First-principles data

formula & symmetry & theory & result \\
\hline
Pt$_{6}$Ba$_{2}$AsP & R$\bar{3}$m, rhombohedral & r²SCAN & electrons per atom (filled shells, As 4p) 3.7; band centre from the Fermi level (filled shells, As 4p) -4.85 eV; electrons per atom (filled shells, P 3p) 3.7; band centre from the Fermi level (filled shells, P 3p) -5.60 eV \\
Al$_{3}$Ba$_{10}$Ge$_{7}$ & P6$_{3}$/mcm, hexagonal & r²SCAN & electrons per atom (filled shells, Ba 5p) 6.0; band centre from the Fermi level (filled shells, Ba 5p) -13.97 eV; electrons per atom (filled shells, Al 3p) 2.3; band centre from the Fermi level (filled shells, Al 3p) -3.25 eV; electrons per atom (filled shells, Ge 4s) 1.6; band centre from the Fermi level (filled shells, Ge 4s) -7.71 eV \\
Sr$_{2}$Ge$_{2}$Bi & P4/mbm, tetragonal & r²SCAN+rVV10 & electrons per atom (filled shells, Ge 4s) 1.6; band centre from the Fermi level (filled shells, Ge 4s) -8.09 eV; electrons per atom (filled shells, Ge 4p) 3.4; band centre from the Fermi level (filled shells, Ge 4p) -2.03 eV; electrons per atom (filled shells, Bi 6s) 1.9; band centre from the Fermi level (filled shells, Bi 6s) -10.92 eV \\
C$_{22}$H$_{24}$Cl$_{4}$Cu$_{2}$N$_{6}$S$_{2}$ & P$\bar{1}$, triclinic & r²SCAN+rVV10 & electrons per atom (filled shells, C 2p) 2.7; band centre from the valence band top (filled shells, C 2p) -5.57 eV; electrons per atom (filled shells, S 3p) 3.9; band centre from the valence band top (filled shells, S 3p) -3.01 eV; electrons per atom (filled shells, Cl 3p) 5.6; band centre from the valence band top (filled shells, Cl 3p) -1.75 eV \\
C6H6N2O2 & P21/c & r²SCAN+rVV10 & electrons per atom (filled shells, N 2p) 3.9; band centre from the valence band top (filled shells, N 2p) -6.16 eV \\
Zn$_{3}$Ir$_{2}$Sr & P6/mmm, hexagonal & r²SCAN & electrons per atom (filled shells, Ir 5d) 8.7; band centre from the Fermi level (filled shells, Ir 5d) -2.19 eV; electrons per atom (filled shells, Zn 3d) 10; band centre from the Fermi level (filled shells, Zn 3d) -7.21 eV \\
PdNi$_{2}$MgN & P4/mmm, tetragonal & r²SCAN & electrons per atom (filled shells, Ni 3d) 8.7; band centre from the Fermi level (filled shells, Ni 3d) -1.82 eV; electrons per atom (filled shells, Pd 4d) 9.6; band centre from the Fermi level (filled shells, Pd 4d) -2.81 eV; electrons per atom (filled shells, N 2p) 4.5; band centre from the Fermi level (filled shells, N 2p) -5.86 eV \\
Ga$_{6}$NiLa & P4/mmm, tetragonal & r²SCAN & electrons per atom (filled shells, Ga 4s) 1.0; band centre from the Fermi level (filled shells, Ga 4s) -6.95 eV; electrons per atom (filled shells, Ga 4p) 2.1; band centre from the Fermi level (filled shells, Ga 4p) -3.74 eV \\
AgBaTeCl & P4/nmm, tetragonal & r²SCAN+rVV10 & electrons per atom (filled shells, Ag 4d) 9.9; band centre from the valence band top (filled shells, Ag 4d) -3.90 eV; electrons per atom (filled shells, Ba 5p) 6.0; band centre from the valence band top (filled shells, Ba 5p) -12.94 eV; electrons per atom (filled shells, Te 5s) 1.8; band centre from the valence band top (filled shells, Te 5s) -10.68 eV \\
InPd$_{8}$Ge$_{2}$ & C2/m, monoclinic & r²SCAN & electrons per atom (filled shells, Pd 4d) 9.3; band centre from the Fermi level (filled shells, Pd 4d) -2.87 eV; electrons per atom (filled shells, In 5s) 1.2; band centre from the Fermi level (filled shells, In 5s) -6.18 eV; electrons per atom (filled shells, In 5p) 2.0; band centre from the Fermi level (filled shells, In 5p) -3.41 eV \\
Sn$_{5}$Pb$_{2}$Ce$_{3}$ & Cmmm, orthorhombic & r²SCAN & electrons per atom (filled shells, Pb 6p) 2.3; band centre from the Fermi level (filled shells, Pb 6p) -2.58 eV; electrons per atom (filled shells, Sn 5s) 1.5; band centre from the Fermi level (filled shells, Sn 5s) -6.97 eV; electrons per atom (filled shells, Sn 5p) 2.5; band centre from the Fermi level (filled shells, Sn 5p) -2.26 eV \\
MnAg$_{3}$F$_{8}$ & R$\bar{3}$, rhombohedral & r²SCAN+U & electrons per atom (filled shells, Ag 4d) 9.7; band centre from the Fermi level (filled shells, Ag 4d) -1.79 eV; electrons per atom (filled shells, Mn 3d) 4.6; band centre from the Fermi level (filled shells, Mn 3d) -5.58 eV; electrons per atom (filled shells, F 2p) 5.6; band centre from the Fermi level (filled shells, F 2p) -4.49 eV \\
Al$_{11}$CrCa & C2/m, monoclinic & r²SCAN & electrons per atom (filled shells, Cr 3d) 5.4; band centre from the Fermi level (filled shells, Cr 3d) -1.98 eV; electrons per atom (filled shells, Al 3p) 2.2; band centre from the Fermi level (filled shells, Al 3p) -4.12 eV \\
PuTl$_{2}$O$_{2}$Cl$_{4}$ & C2/m, monoclinic & r²SCAN+U & electrons per atom (filled shells, Tl 6s) 1.9; band centre from the valence band top (filled shells, Tl 6s) -2.69 eV; electrons per atom (filled shells, Tl 6p) 0.5; band centre from the valence band top (filled shells, Tl 6p) -1.93 eV; electrons per atom (filled shells, Pu 6d) 1.7; band centre from the valence band top (filled shells, Pu 6d) -3.55 eV \\
SnGeAsP & P3m1, trigonal & r²SCAN+rVV10 & electrons per atom (filled shells, Sn 5s) 1.3; band centre from the Fermi level (filled shells, Sn 5s) -8.41 eV; electrons per atom (filled shells, Sn 5p) 2.3; electrons per atom (filled shells, Ge 4s) 1.7; band centre from the Fermi level (filled shells, Ge 4s) -7.72 eV; electrons per atom (filled shells, Ge 4p) 2.3 \\
Ga$_{2}$InCa$_{4}$ & R$\bar{3}$m, rhombohedral & r²SCAN & electrons per atom (filled shells, Ga 4p) 3.2; band centre from the Fermi level (filled shells, Ga 4p) -1.11 eV \\
In6Al7 & R-3m & r²SCAN & electrons per atom (filled shells, In 5s) 1.2; band centre from the Fermi level (filled shells, In 5s) -4.46 eV; electrons per atom (filled shells, In 5p) 1.7; band centre from the Fermi level (filled shells, In 5p) -3.91 eV; electrons per atom (filled shells, Al 3p) 2.0; band centre from the Fermi level (filled shells, Al 3p) -4.30 eV \\
C$_{18}$H$_{12}$CuIN$_{6}$S$_{2}$ & P$\bar{1}$, triclinic & r²SCAN+rVV10 & electrons per atom (filled shells, H 1s) 0.6; band centre from the valence band top (filled shells, H 1s) -7.16 eV; electrons per atom (filled shells, S 3p) 3.8; band centre from the valence band top (filled shells, S 3p) -4.29 eV; electrons per atom (filled shells, I 5p) 5.6; band centre from the valence band top (filled shells, I 5p) -2.17 eV \\
TiAgTeO$_{6}$ & C2/c, monoclinic & r²SCAN & electrons per atom (filled shells, Ag 4d) 9.4; band centre from the valence band top (filled shells, Ag 4d) -2.64 eV; electrons per atom (filled shells, Ti 3d) 1.9; band centre from the valence band top (filled shells, Ti 3d) -3.50 eV; electrons per atom (filled shells, Te 5s) 0.7; band centre from the valence band top (filled shells, Te 5s) -9.69 eV \\
NpPaRbO$_{6}$ & Imma, orthorhombic & r²SCAN & electrons per atom (filled shells, Np 6d) 1.6; band centre from the valence band top (filled shells, Np 6d) -3.54 eV; electrons per atom (filled shells, Np 5f) 3.6; band centre from the valence band top (filled shells, Np 5f) -1.63 eV; electrons per atom (filled shells, O 2p) 4.5; band centre from the valence band top (filled shells, O 2p) -2.40 eV \\
CoCu$_{3}$S$_{4}$ & P$\bar{4}$3m, cubic & r²SCAN & electrons per atom (filled shells, Cu 3d) 9.5; band centre from the Fermi level (filled shells, Cu 3d) -2.82 eV; electrons per atom (filled shells, Co 3d) 7.5; band centre from the Fermi level (filled shells, Co 3d) -3.47 eV; electrons per atom (filled shells, S 3p) 4.7; band centre from the Fermi level (filled shells, S 3p) -3.65 eV \\
Co$_{6}$NbTa$_{6}$ & R$\bar{3}$m, rhombohedral & r²SCAN & electrons per atom (filled shells, Ta 5d) 4.1; band centre from the Fermi level (filled shells, Ta 5d) -2.44 eV; electrons per atom (filled shells, Nb 4d) 4.5; band centre from the Fermi level (filled shells, Nb 4d) -2.81 eV; electrons per atom (filled shells, Co 3d) 7.8; band centre from the Fermi level (filled shells, Co 3d) -2.21 eV \\
Pt$_{4}$ZrHf$_{2}$Sb$_{4}$ & I$\bar{4}$2m, tetragonal & r²SCAN & electrons per atom (filled shells, Sb 5s) 1.6; band centre from the valence band top (filled shells, Sb 5s) -9.74 eV; electrons per atom (filled shells, Sb 5p) 3.6; band centre from the valence band top (filled shells, Sb 5p) -3.22 eV \\
Fe$_{5}$V$_{4}$Ti & P4/mmm, tetragonal & r²SCAN & electrons per atom (filled shells, Ti 3d) 2.9; band centre from the Fermi level (filled shells, Ti 3d) -2.11 eV; electrons per atom (filled shells, V 3d) 3.9; band centre from the Fermi level (filled shells, V 3d) -2.40 eV; electrons per atom (filled shells, Fe 3d) 6.7; band centre from the Fermi level (filled shells, Fe 3d) -2.87 eV \\